DFT results

* Al3Ru2 (I4/mmm), freestanding 2.14 nm (001) film, slab of 15 atomic planes cleaved to leave Al 1.26 Å above the underlying Ru plane on each face, conduction along [110] at 300 K: r2SCAN (remark: not checked against measurements) ballistic electrical conductance per unit transverse length 13.6 G₀/nm, conductance per unit cross-section in the ballistic limit 0.494 ×10¹⁵ S/m², ballistic conductance per area normalized to the bulk value 0.961, bulk-normalized conductivity (CRTA, same τ as bulk) 1.05
* tantalum mononitride (Fm-3m), freestanding 0.64 nm (111) film, 5 atomic planes, both outermost planes Ta, [1-21] transport at 300 K: PBEsol on rescaled r²SCAN geometries (remark: not checked against measurements) ballistic electrical conductance per unit width with a rigid -0.2 eV shift of the Fermi level 5.17 G₀/nm, ballistic electrical conductance per unit width with a rigid -0.1 eV shift of the Fermi level 4.82 G₀/nm, ballistic electrical conductance per unit width with a rigid +0.1 eV shift of the Fermi level 7.16 G₀/nm, ballistic electrical conductance per unit width with a rigid +0.2 eV shift of the Fermi level 7.64 G₀/nm
* niobium arsenide (I41md), freestanding 2.95 nm (001) film, 20 atomic planes, different top and bottom terminations (top: Nb), ordered array of 8.3 O adatoms per nm² on the upper surface, at 300 K, current flow in the better-conducting in-plane ⟨100⟩ direction: RPBE on rescaled r²SCAN geometries (remark: not checked against measurements) ballistic electrical conductance per unit width with a rigid -0.2 eV shift of the Fermi level 9.78 G₀/nm, ballistic electrical conductance per unit width with a rigid -0.1 eV shift of the Fermi level 7.95 G₀/nm, ballistic electrical conductance per unit width with a rigid +0.1 eV shift of the Fermi level 6.38 G₀/nm, ballistic electrical conductance per unit width with a rigid +0.2 eV shift of the Fermi level 7.74 G₀/nm
* Al3Os2 (I4/mmm), freestanding 2.2 nm (110) film, 10-monolayer film, J ∥ [1-10], 300 K: PBEsol + non-self-consistent spin-orbit coupling on rescaled r²SCAN geometries (remark: not checked against measurements) ballistic electrical conductance per unit width with a rigid -0.2 eV shift of the Fermi level 14.5 G₀/nm, ballistic electrical conductance per unit width with a rigid -0.1 eV shift of the Fermi level 14.8 G₀/nm, ballistic electrical conductance per unit width with a rigid +0.1 eV shift of the Fermi level 11.2 G₀/nm, ballistic electrical conductance per unit width with a rigid +0.2 eV shift of the Fermi level 9.00 G₀/nm
* HfSi2 (Cmcm), free-standing 3.16 nm thick (010) film, 21 atomic layers, both faces Si-terminated and cut 2.10 Å above the next Hf layer, 300 K, current along [001]: RPBE on rescaled r²SCAN geometries (remark: not checked against measurements) ballistic electrical conductance per unit width with a rigid -0.2 eV shift of the Fermi level 17.9 G₀/nm, ballistic electrical conductance per unit width with a rigid -0.1 eV shift of the Fermi level 17.4 G₀/nm, ballistic electrical conductance per unit width with a rigid +0.1 eV shift of the Fermi level 17.8 G₀/nm, ballistic electrical conductance per unit width with a rigid +0.2 eV shift of the Fermi level 19.8 G₀/nm